| crystal | space group | case | theory | remark | result |
|---|---|---|---|---|---|
| trigonal In2AsSb | P3m1 | - | r²SCAN | - | unit cell dimension a 4.479 Å; unit-cell edge length c 21.99 Å |
| zinc-blende AlP | - | neutral P-site vacancy, in the phosphorus-rich limit, using a cell of 54 atoms | r²SCAN | doubtful: it includes the strain energy of another functional's geometry | defect formation enthalpy ΔHf 4.79 eV |
| Rb2SiBrI5 | I4mm | (100) surface, 15.8 Å film | r²SCAN | - | IP 5.95 eV |
| cubic iron copper iridium selenide FeCuIr4Se8 | F-43m | - | LDA | not the ground state | average DOS within approximately ±0.4 eV of the Fermi level 0.504 states/eV per atom; near-EF spin polarization -19.35 %; maximum site-projected spin moment 3.239 μB |